Calculated properties

zinc selenide (ZnSe) (P6₃mc), in the ZnS lattice
functional: HSE06@PBE
computed electronic band gap: 2.95 eV
expt.: unstrained ZnSe (wurtzite, P63mc): band gap 2.83 eV

intermetallic RhPtPb₄ (I422), +2.25% [001]/[110] shear strain
functional: PBE
computed electronic band gap: 0.00 eV